[a mean-field microkinetic model on RPBE//rev-vdW-DF2 (worse than guessing on published processes)] thermal ALD of Ir on Ir(111) from IrCp(CO)2, then CH3CH2I, then H2, doses: 10 Pa for 2 s then 100 Pa for 10 s then 100 Pa for 10 s, with 5 s purges (remark: this model missed its lab check; the precursor already loosens a ligand as it lands; the model has no sink for the precursor's carbon, so any that stays limits growth; self-limited growth, with solid C favoured): net GPC (Ir, 400 °C) = 1.3 atoms/nm²
[a mean-field microkinetic model on r2SCAN+rVV10//rev-vdW-DF2 (worse than guessing on published processes)] IrSi thermal ALD (IrCp(CO)2 → Si3H8) on IrSi(011) (Si-terminated, b < a < c), doses: 10 Pa for 2 s then 100 Pa for 10 s, with 5 s purges (remark: this model missed its lab check; growth from the precursor alone may be false; the precursor already loosens a ligand as it lands; the model has no sink for the precursor's carbon, so any that stays limits growth; no growth of IrSi, with solid SiO2 favoured; that may be false, as this functional puts deposition too far uphill; not yet steady): net GPC (Ir, 200 °C) = 0.00 atoms/nm², net GPC (Si, 200 °C) = 0.00 atoms/nm²